{"compound": "InGaZnO4 quenched into the amorphous state at 270 K ps⁻¹", "system": "O atom (bonded to 3 In and 1 Zn; 2.92 Å from the defect) at an O vacancy (charge 0; the missing O was bonded to 2 In and 2 Zn; nearest metals In at 1.4 Å, Zn at 2.0 Å, Zn at 2.0 Å, Zn at 3.3 Å and Ga at 3.3 Å)", "method": "LAK on r²SCAN geometries", "remark": "such values missed their lab check; a learned potential made the glass; the structure isn't a minimum in HSE06; includes a lasting rearrangement of the glass", "quadrupole coupling C_Q of ¹⁷O [MHz]": -2.52}